Calculated properties

* rhombohedral Cd2In2O5 (R3m): HSE theoretical band-gap energy 1.60 eV
* monoclinic In4Al3P6As (Cm): GGA-PBEsol theoretical smallest valence-to-conduction band gap at the same k-point 1.358 eV
* orthorhombic Ti3NbIr2 (Cmmm): GGA-PBEsol λ 0.342, 300 K electron mean free path 10.59 nm
* HfZn2Si (P4/mmm): DFT-LDA near-Fermi-level density of states (DOS, window half-width ≈ 0.2 eV) 0.323 states/eV per atom, mean magnitude of the group velocity on the Fermi surface 7.347 10⁵ m/s
* rhombohedral Y2NO (R-3m): HSE ΔE_f -2.45 eV per atom
* monoclinic Be2Si2Bi3Sb (C2): SevenNet-l3i5 (machine-learned potential) ΔE_f 0.29 eV per atom
* monoclinic Pb2O3 (P2_1/c), +3% uniaxial strain along [100], other dimensions held: HSE theoretical smallest valence-to-conduction band gap at the same k-point 2.130 eV
* hexagonal Ti3Ir2NiAl3 (P-62m), +1.5% biaxial strain in the (0001) plane: HSE lowest optical phonon frequency at Γ (imaginary shown as negative) 101.3 cm-1
* orthorhombic LaYO2BrI (Imm2): rVV10 ΔE_f -3.13 eV per atom
* rhombohedral Sn6Si3Ge (R3m), at 4.5 GPa: r²SCAN cell volume per atom 27.1 Å3/atom
* CaYSb (P4/nmm): PET-OMat-S (machine-learned potential) Voigt–Reuss–Hill shear modulus 26.58 GPa, Hill-averaged Young's modulus 66.35 GPa, single-crystal elastic constant C11 72.11 GPa, single-crystal elastic constant C12 25.79 GPa, single-crystal elastic constant C13 27.40 GPa, single-crystal elastic constant C33 92.82 GPa
* tetragonal Ga2AlP2As (I-4m2), -0.75% biaxial strain in the (001) plane: DD-RSH-CAM theoretical band-gap energy 2.04 eV
* tetragonal EuMoCoP2 (I-4m2): PBEsol+SOC total magnetic moment per atom 1.35 Bohr magnetons per atom
* tetragonal Ti2NbSi2 (P4/mbm): PET-OMat-S (machine-learned potential) ΔE_f -0.76 eV per atom
* monoclinic MnGe2I6 (C2/m), on the lattice of MgGe2I6: HSE total magnetic moment per atom 0.56 Bohr magnetons per atom
* rhombohedral Y3GaAlSb5 (R3m): GGA-PBEsol cell volume per atom 35.3 Å3/atom